The yttrium–vacancy complex (Y_La–V_O) in hexagonal lanthanum(III) oxide [P-3m1] (charge -1, spin 1/2, on the O site with 6 La at a mean 2.73 Å, about C1 symmetry, nucleus: La with 7 O at 2.35 to 2.83 Å, 3.84 Å from the atom with the most spin) was studied in r²SCAN on HSE06 geometries (remark: this charge is never the stable one; the defect's images may have set the spin's place; the isotropic part lacks core polarization), where its isotropic ¹³⁹La hyperfine coupling a equals -7.71 MHz and its axial ¹³⁹La hyperfine coupling b (A∥ = a + 2b) equals 3.70 MHz.

La on Hf's site next to a vacancy of O in HfO2 [Pca21] (charge 0, spin 1/2, on the O site with 3 Hf at a mean 2.10 Å, about C1 symmetry, nucleus: La with 7 O at 2.30 to 2.82 Å, part of the defect, 3.68 Å from the atom with the most spin) was studied in DD-PBE0 on HSE06 geometries (remark: hardly checked against measurements for such a metal; the electron may be partly the host's own; the isotropic part lacks core polarization), where its isotropic ¹³⁹La hyperfine coupling a equals 400 MHz and its axial ¹³⁹La hyperfine coupling b (A∥ = a + 2b) equals 45.7 MHz.